First-principles data

crystal	space group	system	theory	lattice parameter along the a axis [Å]	unit-cell parameter c [Å]	mass per unit volume [g/cm3]	mean nearest-neighbour (NN) spacing [Å]	smallest first-neighbour distance of molybdenum [Å]	longest center-to-vertex distance in the Mo coordination polyhedron [Å]
MoFe3Si2	P4/mmm	[001] axis strained uniaxially by -0.8%	r²SCAN	2.721	8.889	8.065	2.379	2.609	2.721